{"compound": "SiC(110) [F-43m] on top of cubic BP(110)", "method": "r2SCAN+rVV10 with dielectric-dependent hybrid r2SCAN band edges", "valence offset (film less substrate) [eV]": -1.79}
{"compound": "tetragonal Ga₂AsP(100) [zincblende (110)] on top of tetragonal AlInP₂(100) [zincblende (110)]", "method": "r2SCAN+rVV10 with dielectric-dependent hybrid r2SCAN band edges", "remark": "not checked against measurements", "valence offset (film less substrate) [eV]": 0.50, "conduction offset (film less substrate) [eV]": -0.03}
{"compound": "C2/m Zn2V2O7(111) on Fm-3m CaO(100)", "method": "r2SCAN+rVV10 with HSE06 band edges", "valence offset (film less substrate) [eV]": -1.40, "conduction offset (film less substrate) [eV]": -3.26}
{"compound": "rhombohedral RbErO₂(0001) on top of cubic ZnGa₂O₄(111)", "method": "r2SCAN+rVV10 with HSE06 band edges", "remark": "4f levels left out", "valence offset (film less substrate) [eV]": 1.53, "conduction offset (film less substrate) [eV]": 2.20}
{"compound": "cubic GaAs(110) on top of cubic LuNiSb(110)", "method": "r2SCAN+rVV10 with HSE06 band edges", "valence offset (film less substrate) [eV]": -0.46, "conduction offset (film less substrate) [eV]": 0.50}
{"compound": "rhombohedral InSe(0001) on top of tetragonal LaOF(101)", "method": "r2SCAN+rVV10 with HSE06 band edges", "valence offset (film less substrate) [eV]": 0.87, "conduction offset (film less substrate) [eV]": -4.40}
{"compound": "R-3m AgScO2(01-12) on Pnma Ca2GeO4(101)", "method": "r2SCAN+rVV10 with HSE06 band edges", "valence offset (film less substrate) [eV]": 0.65, "conduction offset (film less substrate) [eV]": -1.28}
{"compound": "Ruddlesden-Popper Ca₃Ti₂O₇(100) on top of monoclinic InGa₃N₄(010) [wurtzite (11-20)]", "method": "r2SCAN+rVV10 with HSE06 band edges", "valence offset (film less substrate) [eV]": -2.38, "conduction offset (film less substrate) [eV]": -0.54}
{"compound": "I41/amd TbVO4(110) on I-42d SiO2(001)", "method": "r2SCAN+rVV10 with HSE06 band edges", "remark": "4f levels left out", "valence offset (film less substrate) [eV]": 0.00, "conduction offset (film less substrate) [eV]": -3.38}
{"compound": "orthorhombic Au₂O₃(110) on top of tetragonal PbTiO₃(100)", "method": "r2SCAN+rVV10 with HSE06 band edges", "valence offset (film less substrate) [eV]": -1.05, "conduction offset (film less substrate) [eV]": -1.41}
{"compound": "tetragonal ScVO₄(100) on top of tetragonal InGaSb₂(100) [zincblende (110)]", "method": "r2SCAN+rVV10 with HSE06 band edges", "valence offset (film less substrate) [eV]": -4.02, "conduction offset (film less substrate) [eV]": 0.01}
{"compound": "Ruddlesden-Popper Ba₂ZrS₄(001) on top of orthorhombic MgGeN₂(100)", "method": "r2SCAN+rVV10 with HSE06 band edges", "valence offset (film less substrate) [eV]": -0.10, "conduction offset (film less substrate) [eV]": -2.91}
{"compound": "cubic MgTe₂(100) on top of marcasite-type OsSb₂(101)", "method": "r2SCAN+rVV10 with HSE06 band edges", "valence offset (film less substrate) [eV]": -0.49, "conduction offset (film less substrate) [eV]": 0.37}
{"compound": "cubic RbHgF₃(110) on top of cubic AlAs(110)", "method": "r2SCAN+rVV10 with HSE06 band edges", "valence offset (film less substrate) [eV]": -1.17, "conduction offset (film less substrate) [eV]": -0.92}
{"compound": "I4/mmm Ba2ZrO4(001) on P42/mnm SnO2(110)", "method": "r2SCAN+rVV10 with HSE06 band edges", "valence offset (film less substrate) [eV]": 1.87, "conduction offset (film less substrate) [eV]": 3.62}
{"compound": "6H SiC(0001)B on Pna21 ZnGeN2(100)", "method": "r2SCAN+rVV10 with HSE06 band edges", "valence offset (film less substrate) [eV]": 0.85, "conduction offset (film less substrate) [eV]": 0.50}
{"compound": "stannite Ag₂ZnSnS₄(001) on top of anti-bixbyite Mg₃P₂(100)", "method": "r2SCAN+rVV10 with HSE06 band edges", "valence offset (film less substrate) [eV]": -0.13, "conduction offset (film less substrate) [eV]": -1.04}
{"compound": "cubic InP(110) on top of cubic AlAs(110)", "method": "r2SCAN+rVV10", "valence offset (film less substrate) [eV]": 0.21}
{"compound": "Fm-3m Tl2PtCl6(100) on P21/c ZrO2(11-1)", "method": "r2SCAN+rVV10 with HSE06 band edges", "valence offset (film less substrate) [eV]": 1.06, "conduction offset (film less substrate) [eV]": -1.58}
{"compound": "F-43m BeSe(110) on F-43m CdTe(110)", "method": "r2SCAN+rVV10 with HSE06 band edges", "valence offset (film less substrate) [eV]": -0.78, "conduction offset (film less substrate) [eV]": 1.27}
{"compound": "rock-salt CdO(100) on top of CaFe2O4-type SrIn₂O₄(001)", "method": "r2SCAN+rVV10 with HSE06 band edges", "valence offset (film less substrate) [eV]": 0.44, "conduction offset (film less substrate) [eV]": -2.17}
{"compound": "Pnma GeS(100) on P3121 Te(10-10)", "method": "r2SCAN+rVV10 with HSE06 band edges", "valence offset (film less substrate) [eV]": -0.46, "conduction offset (film less substrate) [eV]": 0.81}
{"compound": "P4/nmm Ba2OTe(001) on Fd-3m Si(100)", "method": "r2SCAN+rVV10 with HSE06 band edges", "valence offset (film less substrate) [eV]": -1.44, "conduction offset (film less substrate) [eV]": -0.14}
{"compound": "α-BaCu₂S₂(100) on top of orthorhombic SrCaGe(001)", "method": "r2SCAN+rVV10 with HSE06 band edges", "valence offset (film less substrate) [eV]": -1.52, "conduction offset (film less substrate) [eV]": -0.35}